When In-site Ag (AgIn) in Zr2InC (zirconium indium carbide) in R-3m (1-in-7 replacement) is calculated with PBEsol, the ΔE_sub is 0.94 eV.

When C-site P (PC) in Nb4ZnAlC2 (niobium zinc aluminum carbide) in P-6m2 (1-in-8 replacement) is calculated with OFR2 (remark: doubtful: it includes the strain energy of another functional's geometry), the ΔE_sub is 1.58 eV.